Cs2MnSe2 in No. 72, Sb_Se, on 1 of 12 sublattice sites / AK13 (remark: not the ground state) / net spin moment of the cell: 29 μB / largest spin moment on one atom: 4.475 μB
Sr2AuIn3 in No. 8, Cd_In (site 3 of 3), on 1 of 12 sublattice sites / HSE / density of states within about 0.4 eV of the Fermi level: 0.393 states/eV per atom
In6NPSb4 in No. 25 / DFT-LDA / density of states within about 0.4 eV of the Fermi level: 0.129 states/eV per atom
Nb2CuZn3 in No. 194, Al_Zn, on 1 of 18 sublattice sites / r²SCAN / density of states within about 0.4 eV of the Fermi level: 0.781 states/eV per atom
W2S3Te in No. 12 / r2SCAN+D3(BJ) / hole mass (harmonic mean over directions): 0.791 m_e
BeP2 in P21/c, neutral Be-on-P antisite (site 2 of 4), 24-atom cell / GGA-PBEsol (remark: doubtful) / net spin moment of the cell: 0.333 μB / largest spin moment on one atom: 0.050 μB
MgHfAs2 in R-3m, (11-20) surface, 7.6 Å film / r2SCAN+D3(BJ) / calculated smallest direct gap: 0.543 eV
LaAg4Zn in F-43m, Ni substituting for Ag, 1 in 16 / PET-OMat-S (machine-learned potential) / substitution energy: 0.3 eV
HfZrZn4 in F-43m / GGA-PBEsol / density of states within about 0.4 eV of the Fermi level: 0.944 states/eV per atom
Hf2ZrSiC4 in No. 156, neutral V_Hf (site 2 of 2), vs. pure elements, 32 atoms/cell / WC (remark: doubtful: it includes the strain energy of another functional's geometry) / defect formation energy: 8.4 eV
Au2PdSn(1 0 0) slab in No. 119, 4.1 Å thin film / MACE-MPA-0 (machine-learned potential) / surface energy: 0.8 J/m²
Cs2SnCl3Br(1 0 0) slab in No. 107, 13.7 Å thin film / HISS+SOC / ionization potential: 5.1 eV